Simulation summary

Compound; System; Theory; Remark; Total in-plane IR intensity per cell (both components added) [km/mol]
amorphous SiO2 surface model (OH coverage = 4.1 nm⁻²); band of the O-H stretch of weakly hydrogen-bonded OH bonded to Si (3 modes per cell) at the reacting site after the step O-H* + HfCl4 → O-HfCl3* + HCl, 1.5 nm² cell; DFT (PBEsol); "not checked against measurements; one small patch, and a learned potential made the glass; the product may have lower forms; rough, from few k-points"; 970